Simulation summary

Fe2Pd8Sn (space group C2/m)
functional: r²SCAN
μ_Fe: 3.50 μB

BaFeF6 (space group I4/mmm)
functional: r2SCAN+U
μ_Fe: 3.29 μB

triclinic VTlNa2Br6 (space group P1, triclinic)
functional: r2SCAN+U+rVV10
μ_V: 1.87 μB

monoclinic Co2Fe5 (space group C2/m, monoclinic)
functional: r²SCAN
μ_Co: 1.98 μB

CuB2C8N8 (space group C2/m)
functional: r2SCAN+rVV10
μ_Cu: 0.75 μB

tetragonal PtNiO4 (space group I41md, tetragonal)
functional: r2SCAN+U
μ_Ni: 1.33 μB
μ_Pt: 0.30 μB

orthorhombic CrRb2Cl4 (space group Cmce, orthorhombic)
functional: r2SCAN+U+rVV10
μ_Cr: 3.46 μB
observed: CrRb2Cl4 (K2NiF4 type, I4/mmm): ordered moment 3.8 μB (for Cr, 4.3 K, neutron scattering)

FeNi8Pt2 (space group C2/m)
functional: r²SCAN
μ_Fe: 3.18 μB
μ_Pt: 0.31 μB

orthorhombic AmBaO3 (space group Imma, orthorhombic)
functional: r²SCAN
μ_Am: 4.60 μB

orthorhombic InZrSc4 (space group Pmmm, orthorhombic)
functional: r²SCAN
μ_Zr: -0.25 μB
μ_In: -0.03 μB

triclinic Cu2MnTi3P6O24 (space group P1, triclinic)
functional: r2SCAN+U
μ_Mn: 3.34 μB

monoclinic MoCrLaCaO6 (space group Pc, monoclinic)
functional: r2SCAN+U
μ_Cr: 2.34 μB
μ_Mo: -1.04 μB

monoclinic Co2Zr2Hf3 (space group C2/m, monoclinic)
functional: r²SCAN
μ_Zr: 0.04 μB
μ_Co: 0.79 μB

cubic Ga2Co3V3 (space group Pn-3m, cubic)
functional: r²SCAN
μ_Co: 1.04 μB

AcAlIO6 (space group P312)
functional: r²SCAN
μ_I: 0.11 μB
μ_O: 0.12 μB

Pu7AsCl12 (space group R-3)
functional: r2SCAN+U
μ_As: -0.14 μB